First-principles data

Task: estimate the ωB97M-V//ωB97X-D3(BJ) result for the removal of one fluorine atom from an isolated CF3OCHF2 molecule to leave CF3OCHF (parent molecule: difluoromethyl trifluoromethyl ether) (remark: not checked against measurements).
Answer: bond dissociation energy at 0 K 5.30 eV

Q: What does r²SCAN+rVV10 give for the PtS2 (top)/HfS2 (bottom) bilayer with antiparallel alignment and AbC AcB stacking (registry given bottom first, anions in caps, strained to a shared lattice constant a) (remark: not checked against measurements)?
A: The VB maximum position w.r.t. the vacuum above the slab (at 0.25 of the Γ→K segment) is -6.522 eV, the layer-projected weight of the valence band maximum (VBM) on layer 1 from the bottom is 20 %, the layer-projected weight of the valence band maximum (VBM) on layer 2 from the bottom is 80 %, the E_CBM(M) − E_vac (top side) is -5.240 eV, the layer-projected weight of the conduction band minimum (CBM) on layer 1 from the bottom is 99 % and the layer-projected weight of the conduction band minimum (CBM) on layer 2 from the bottom is 1 %.

Task: estimate the RPBE//rev-vdW-DF2 result for the reaction 2 RuCp2(g) + 3 SiH3N(CH3)2(g) → Ru2Si3(s) + 3 CH3NCH2(g) + 10 C2H2(g) + 6 H2(g) (remark: this method missed its lab check, putting depositions too far uphill).
Answer: electronic energy of reaction 19.95 eV, thermodynamic driving force as ΔG of reaction at 200 °C, each gas at 1 bar 8.23 eV, thermodynamic driving force as ΔG of reaction at 300 °C, each gas at 1 bar 6.11 eV and thermodynamic driving force as ΔG of reaction at 400 °C, each gas at 1 bar 3.97 eV

Task: estimate the PBEsol on r²SCAN geometries result for the model's only Mo atom bonded to ten Mo and three Al in the electrode in a stack of amorphous Al2O3 between Mo(110) electrodes (remark: atoms' shifts narrowly missed their lab check; one small model of the interface; the stack has a lower, rebuilt form).
Answer: initial-state core-level binding-energy shift (CLS) of Mo 3d relative to the mean for the electrode's interior sites -0.16 eV